Ag2ZnGeS3Te (space group Cm)
functional: PBEsol
volume: 22.7 Å³/atom

AlIrZn2 (space group I-4m2, tetragonal)
functional: LDA
volume: 13.2 Å³/atom